Computed values

Crystal & Space group & Functional & Bulk modulus [GPa] \\
\hline
AlBPSb & No. 156 & GGA-PBEsol & 91 \\
WGeV & No. 107 & SevenNet-l3i5 (machine-learned potential) & 172 \\
TiRe & Pm-3m & GGA-PBEsol & 250 \\
W$_2$Ge$_3$ & No. 139 & GGA-PBEsol & 198 \\
niccolite (NiAs) & - & PET-OMAD-S (machine-learned potential) & 143 \\
Mn$_2$B & No. 140 & GGA-PBEsol & 346 \\
NbRu$_2$Ir & No. 123 & PET-MAD-S 1.6 (machine-learned potential) & 253 \\
PdCuSn$_2$ & No. 164 & r²SCAN & 102 \\